Simulation summary

Crystal  System  Functional  Remark  Result
LaPt₅/AlGaAs₂ (110) contact  -  r²SCAN with HSE06 band edges  this method failed its lab check  electron barrier 1.08 eV; hole barrier 0.66 eV
ErBi/diamond (110) contact  -  r²SCAN with HSE06 band edges  this method failed its lab check; 4f levels left out  electron barrier 4.13 eV; hole barrier 1.16 eV
P-6m2 TaN(10-11) on I4/mmm Th2N2Te(101)  -  r²SCAN+rVV10 with HSE06 band edges  this method failed a lab check: a barrier's change between two metals on one substrate  electron barrier 0.38 eV; hole barrier 1.66 eV
Mo₂B/diamond (110) contact  -  r²SCAN with HSE06 band edges  this method failed its lab check  electron barrier 4.11 eV; hole barrier 1.19 eV
Pd₂Ga/Ga₂AsP (001) contact  -  r²SCAN with HSE06 band edges  this method failed its lab check  electron barrier 1.24 eV; hole barrier 0.57 eV
NbPt₂/SiGe (001) contact  -  r²SCAN with HSE06 band edges  this method failed its lab check  electron barrier 0.72 eV; hole barrier 0.32 eV
VNi₂/CdSe (0001) contact  -  r²SCAN with HSE06 band edges  this method failed its lab check  electron barrier -0.10 eV; hole barrier 1.51 eV
α-cristobalite-type SiO₂ (001) with a Re (0001) overlayer  -  r²SCAN+rVV10 with HSE06 band edges  the interface didn't stay intact  electron barrier 3.33 eV
P4/mmm TiAlN₂ (001) [rock salt (100)]/P4/nmm ThOTe (001)  -  r²SCAN+rVV10 with HSE06 band edges  this method failed a lab check: a barrier's change between two metals on one substrate  electron barrier -0.43 eV; hole barrier 0.97 eV
H as an interstitial at the interface of TiGe2(010) on Ge(001)  1.24×10¹⁴ per cm²  r2SCAN  another sort of site lies lower; the Fermi level reaches a band edge; an idealized interface; this method failed its lab check  electron barrier 0.33 eV; hole barrier 0.02 eV
PtSn on BeTe(110)  -  r²SCAN with HSE06 band edges  this method failed its lab check  electron barrier 2.05 eV; hole barrier 0.36 eV
Fd3̄m LaRu₂ (111)/P3̄m1 HfS₂ (0001)  -  r²SCAN+rVV10 with HSE06 band edges  this method failed a lab check: a barrier's change between two metals on one substrate  electron barrier 0.23 eV; hole barrier 1.62 eV
P6/mmm ThIr₅ (112̄1)/Fmmm Cs₂P₃ (001)  -  r²SCAN+rVV10 with HSE06 band edges  this method failed a lab check: a barrier's change between two metals on one substrate  electron barrier 0.98 eV; hole barrier 0.41 eV
a-Lu₀.₇Hf₀.₃O₁.₆₅ in contact with 4H-SiC  -  r²SCAN with hybrid band edges  a learned potential made the glass; this method failed a lab check: barrier for electrons  electron barrier 0.486 eV
ThO₂ (111) with a Cu (111) overlayer  -  r²SCAN+rVV10 with HSE06 band edges  -  electron barrier 2.42 eV
NiSi/Si (001) contact, with interfacial Sr  -  r²SCAN with HSE06 band edges  this method failed its lab check  electron barrier 0.39 eV; hole barrier 0.73 eV
TaIr3 on 6H-SiC(0001)  -  r²SCAN with HSE06 band edges  this method failed its lab check  electron barrier 1.75 eV; hole barrier 1.15 eV
Sn/AlGaN₂ (0001̄) contact  -  r²SCAN with HSE06 band edges  this method failed its lab check  electron barrier 2.79 eV; hole barrier 1.39 eV
AuCu/β-Ga₂O₃ (001) contact  -  r²SCAN with HSE06 band edges  this method failed its lab check  electron barrier 1.42 eV; hole barrier 2.76 eV
a-Ga₀.₇Tb₀.₃O₁.₅ in contact with 4H-SiC  -  r²SCAN with hybrid band edges  a learned potential made the glass; this method failed a lab check: barrier for electrons; 4f levels left out  electron barrier -0.471 eV
NbRh₃/GaSb (001) contact  -  r²SCAN with HSE06 band edges  this method failed its lab check  electron barrier 0.48 eV; hole barrier 0.06 eV
Sc₃CoC₄/β-Ga₂O₃ (001) contact  -  r²SCAN with HSE06 band edges  this method failed its lab check  electron barrier 0.01 eV; hole barrier 4.17 eV
I4₁md NbP (101)/I4̄2d CuPN₂ (110)  -  r²SCAN+rVV10 with HSE06 band edges  this method failed a lab check: a barrier's change between two metals on one substrate  electron barrier 1.97 eV; hole barrier 1.32 eV
ZrSi₂/Si (110) contact, with interfacial B  -  r²SCAN with HSE06 band edges  this method failed its lab check  electron barrier 0.57 eV; hole barrier 0.55 eV
PtGa₂/ZnTe (110) contact  -  r²SCAN with HSE06 band edges  this method failed a lab check: a barrier's change between two contacts on one III–V crystal; this method failed a lab check: a barrier's change between two nitrides or other such compounds on Si or Ge  electron barrier 1.17 eV; hole barrier 0.79 eV
P4/mmm FePt (101)/P312 SrGeTeO₆ (112̄0)  -  r²SCAN+rVV10 with HSE06 band edges  this method failed a lab check: a barrier's change between two metals on one substrate  electron barrier 1.64 eV; hole barrier 3.60 eV
Fm3̄m ScSb (100)/P2₁3 ZrOS (100)  -  r²SCAN+rVV10 with HSE06 band edges  this method failed a lab check: a barrier's change between two metals on one substrate  electron barrier 1.30 eV; hole barrier 2.18 eV
Rh (110)/arsenene monolayer contact  -  r²SCAN+rVV10 with HSE06 band edges  the sheet didn't stay whole; this method failed a lab check: a barrier's change between two contacts, against spectra  electron barrier 0.978 eV; hole barrier 1.127 eV
Lu₃Si₅/Si (001) contact, with interfacial Ga  -  r²SCAN with HSE06 band edges  this method failed its lab check  electron barrier 0.06 eV; hole barrier 1.06 eV
W (110)/SnS monolayer contact  -  r²SCAN+rVV10 with HSE06 band edges  the sheet didn't stay whole; this method failed a lab check: a barrier's change between two contacts, against spectra  electron barrier 0.752 eV; hole barrier 1.385 eV
Rh(001) on HfSiO4(100) (zircon structure)  -  r²SCAN+rVV10 with HSE06 band edges  -  electron barrier 3.01 eV
Rh(001) on ZrO2(110) (polar orthorhombic hafnia structure)  -  r²SCAN+rVV10 with HSE06 band edges  -  electron barrier 2.51 eV